Within r²SCAN ΔSCF on r²SCAN+rVV10 geometries, an N atom (in C2H8N, which has no bond to the surface; bonded to 2 H and 2 C; donating 2 H bonds to O) of reacted HNMe2 (turned into C2H8N (with H from the slab, with no bond to the surface)) on (111) surface of TiN with a full oxygen overlayer where the next nitrogen layer would lie and hydrogen on every third oxygen atom (1.08 nm⁻² coverage) (remark: not checked against measurements; an idealized termination; other products may be lower) is found to have an initial-state part of the N 1s shift (relative to N bonded to H and 2 C in gaseous HNMe2, after adding the adsorbate-free surface's work function) of 3.27 eV.
Within r²SCAN ΔSCF on r²SCAN+rVV10 geometries, an N atom (in C6H18HfN3; bonded to 2 C and Hf) of the adsorbed product of the step Hf(NMe2)4 → Hf(NMe2)3* + NMe2* on uncovered (110) face of molybdenum (0.89 nm⁻² coverage) (remark: not checked against measurements; the product may have lower forms) is found to have a N 1s BE shift (initial-state only, adsorbate-free surface WF added, vs. N bound to 2 C and Hf in Hf(NMe2)4 gas) of 1.60 eV.
An N atom (in C11H22HfN3; bonded to 2 C and Hf; one of 2 alike) of reacted HfCp(NMe2)3 (split into C11H22HfN3 (on Al and Ru) and H (on Ru)) on bare RuAl(110) (coverage 1.00 per nm²) was studied in r²SCAN ΔSCF on r²SCAN+rVV10 geometries (remark: not checked against measurements; other products may be lower), where its initial-state part of the N 1s shift (relative to N bonded to 2 C and Hf in gaseous HfCp(NMe2)3, after adding the adsorbate-free surface's work function) equals 1.14 eV.
Within PBEsol ΔSCF on HSE06 geometries, an N atom (bonded to 2 Al at 1.89 to 1.92 Å and 2 Ga at 1.94 to 1.96 Å; 1.9 Å from the defect's centre; 1.3 Å into the Al0.25Ga0.75N from the interface at the metal face (0001) of Al0.25Ga0.75N) at an Al dangling bond (backed by three N) (charge 0; spin moment 1 μB; 0.7 Å into the Al0.25Ga0.75N from the interface at the metal face (0001) of Al0.25Ga0.75N) in a stack of Al0.25Ga0.75N capped with Si3N4 on its polar surfaces (remark: atoms' shifts narrowly missed their lab check; one small model of the interface) is found to have a N 1s chemical shift due to initial-state effects, relative to the same atom in the defect-free system of 0.10 eV and a final-state contribution to the N 1s core-level shift relative to the same atom without the defect of -0.11 eV.